{"formula": "HF on the 2×1 reconstructed Si(100) surface terminated by one F per dimer atom", "case": "adsorbed as the whole molecule, 0.85 per square nanometre", "xc": "r2SCAN+rVV10", "E_def,surf [eV]": 0.02, "deformation energy of the adsorbate [eV]": 0.01, "interaction energy between the distorted adsorbate and distorted surface [eV]": -0.45, "E_ads,nl (nonlocal dispersion part of the adsorption energy) [eV]": -0.10, "change in zero-point energy upon adsorption [eV]": 0.06, "highest harmonic ν̃ of the adsorbate [1/cm]": 3887}
{"formula": "F(ads) on the Pt (111) facet", "case": "fluorine in the energetically favored site, area density 2.1 nm⁻²", "xc": "rev-vdW-DF2", "lowest of the three vibrational frequencies of F (host atoms fixed) [1/cm]": 78, "second lowest of the three F normal-mode frequencies in a rigid host [1/cm]": 84, "vibrational wavenumber of F in the frozen host (highest of its three modes) [1/cm]": 488}
{"formula": "amorphous In-Ga-Zn oxide (In:Ga:Zn = 5:1:6)", "case": "H atom (neighbours Zn at 1.72 Å (which has 3 O), Zn at 1.79 Å (3 O); nearest O at 2.58 and 2.65 Å) with the most spin in its sphere at interstitial H (charge 0; as H on metal; nearest metals Zn at 1.7 Å, Zn at 1.8 Å, Ga at 2.9 Å, In at 3.0 Å and Zn at 3.1 Å)", "xc": "HSE06 on r2SCAN geometries", "remark": "a learned potential made the glass; the structure isn't a minimum in HSE06; this form is never the stable one in HSE06", "local s spin magnetization inside the PAW sphere [electrons]": 0.187}
{"formula": "m-hafnium dioxide", "case": "Cᵢ defect, net spin moment: 0 μB for charge +2, 1 μB for charge +1", "xc": "DD-r2SCAN", "remark": "such values missed their lab check", "Franck–Condon relaxation energy in charge state +2 after a vertical transition from charge state +1 [eV]": 1.73, "Huang–Rhys S of the final charge state +2 after a vertical transition at the geometry of charge state +1": 39, "effective phonon energy at charge +2, +2/+1 configuration coordinate [meV]": 41, "Franck–Condon relaxation energy in charge state +1 after a vertical transition from charge state +2 [eV]": 1.43, "Huang–Rhys S of the final charge state +1 after a vertical transition at the geometry of charge state +2": 32, "effective phonon energy at charge +1, +2/+1 configuration coordinate [meV]": 40}
{"formula": "bond scission in adsorbed C₂H₆ to give 2 CH₃* on Ir(111)", "xc": "optB88-vdW//rev-vdW-DF2", "remark": "not checked against measurements", "reaction energy with each species adsorbed separately [eV]": 0.05}
{"formula": "CHCCCHCHC* → CCHCHC* + CHC* on Rh(211)", "xc": "optB88-vdW//rev-vdW-DF2", "remark": "not checked against measurements", "reaction energy with each species adsorbed separately [eV]": -0.56}
{"formula": "molybdenite (molybdenum(IV) sulfide)", "sg": "P6₃/mmc", "case": "Vac_Mo defect, net spin moment: 0 μB for charge 0, 1 μB for charge -1", "xc": "r2SCAN", "remark": "the spin is unsure; may be a broken-symmetry spin state; such energies were too low in their lab check", "vertical transition energy for radiative electron capture, initial charge state 0 [eV]": 0.97}
{"formula": "reaction Ru(EtCp)(dmpd)* → Ru(cyclo[C(CHCH3)CHCHCHCH])(dmpd)* + H* on Ru(0001)", "case": "dmpd: 2,4-dimethylpentadienyl", "xc": "RPBE//rev-vdW-DF2", "remark": "this method puts whole depositions too far uphill; an adsorbed state has a lower form, perhaps behind a barrier", "reaction energy with each species adsorbed separately [eV]": -1.11}
{"formula": "bare amorphous InGaZnO4", "case": "etch step CH2F2(g) → CH2F (on 1 O) + F (on 2 Zn) (CH2F2 breaking its C-F bond), 1.16 nm² cell", "xc": "HSE06-D3(BJ)//r2SCAN+rVV10", "remark": "one patch of a glass that a learned potential made", "calculated band gap of the thin slab before the reaction step, including surface states [eV]": 2.99, "highest occupied level of the slab relative to the vacuum level before reaction [eV]": -8.03, "LUMO level of the slab before the etch step (E_vac = 0) [eV]": -5.04, "calculated transition-state bandgap of the thin slab with surface states [eV]": 3.00, "calculated energy gap Eg of the thin slab with its surface states after reaction, before product desorption [eV]": 2.97}
{"formula": "GeCl₂(OH)⁺ + Cl + 2e⁻ channel in electron ionization of gaseous GeCl₃(OH)", "xc": "CCSD(T)//ωB97X-D3(BJ)", "remark": "not checked against measurements", "thermodynamic threshold (T = 0 K) [eV]": 12.12}
{"formula": "F-terminated m-ZrO₂(-111) (18.0 F nm⁻²)", "case": "reaction Zr* + F* + Si(CH3)3(OCH3)(g) → Zr(OCH3)* + SiF(CH3)3(g) at a top Zr atom (originally bonded to already come out onto the surface, 6.4 Å from its site, and has 6 F), reconstructed surface, 1.33 nm² cell", "xc": "rev-vdW-DF2//r2SCAN+rVV10", "remark": "not checked against measurements; includes a rearrangement of the surface; the surface has many rebuilt forms, and lower ones may exist; the surface is metastable, as it has a lower form", "energy of reaction for ligand uptake [eV]": -0.04}
{"formula": "V₈C₇", "sg": "P4₃32", "xc": "RPBE//rev-vdW-DF2", "remark": "not checked against measurements", "formation energy per atom [eV atom⁻¹]": -0.53}
{"formula": "amorphous In-Ga-Zn-O (In:Ga:Zn = 4:2:3)", "case": "24 Zn atoms, pristine structure from quench run 1", "xc": "r2SCAN", "remark": "not checked against measurements; a learned potential made the glass", "site-averaged Zn 1s binding energy shift ΔEB neglecting final-state effects for the 18 atoms with a first coordination shell of 4 O, relative to the overall Zn average [eV]": -0.03, "site-averaged Zn 1s binding energy shift ΔEB neglecting final-state effects for the 5 atoms with a first coordination shell of 5 O, relative to the overall Zn average [eV]": -0.07}
{"formula": "surface reaction AlH(CH₃)Cl_ads → AlHCl_ads + CH₃_ads at the Al-terminated (001) surface of θ-CuAl₂", "xc": "rev-vdW-DF2", "remark": "this method puts whole depositions too far uphill", "reaction energy with each species adsorbed separately [eV]": 0.26}
{"formula": "hydroxylated α-quartz SiO₂(0001) (9.7 geminal OH/nm²)", "case": "surface O atom (bonded to H and Si, and to Al of the adsorbate; donating an H bond to O; 0.1 Å above the adsorbate-free surface's top heavy atom) beside intact adsorbed AlEt3, adsorbed at a surface density of 0.70 × 10¹⁴ per cm²", "xc": "r2SCAN on r2SCAN+rVV10 geometries", "ground-state partial charge on O from Bader analysis [e]": -1.56, "Bader charge on O in the core-hole state, including the charge of the hole [e]": -0.95}
{"formula": "ligand-exchange equilibrium [Sn(HO₂)(OH)₃(H₂O)₂] + H₂O₂ ⇌ [Sn(HO₂)₂(OH)₂(H₂O)₂] + H₂O in water", "case": "ligand, in any protonation state: peroxide", "xc": "LC-ωPBE-D3(BJ)/SMD//B3LYP-D4 with no outer waters", "remark": "not checked against measurements, and ωB97M-V/SMD's mean absolute error on binding constants is 8.1 log units", "log_10 K (25 °C)": -2.2}